Be(OH)F (Pmn21) / HSE06 / calculated bandgap: 7.80 eV
rhombohedral Ca2 H7 Rh1 (R-3m, no. 166) / HSE06 / calculated bandgap: 4.14 eV
LaHSe (P-6m2) / HSE06 / calculated bandgap: 2.66 eV
cubic O3 Os1 Sr1 (Pm-3m, no. 221) / r²SCAN / calculated bandgap: 0.00 eV
SrTaO3F (Cmc21) / HSE06 / calculated bandgap: 5.47 eV
BaInGeH (P3m1) / HSE06 / calculated bandgap: 0.86 eV
monoclinic As1 Ga2 In1 P2 (C2, no. 5) / HSE06 / calculated bandgap: 1.76 eV
LaPaN2Se (Cm) / HSE06 / calculated bandgap: 2.52 eV